DFT results

When Mn2CoB2 in P4/mbm, no. 127 is calculated with r²SCAN, the G is 160 GPa and the modulus of elasticity in tension is 386 GPa.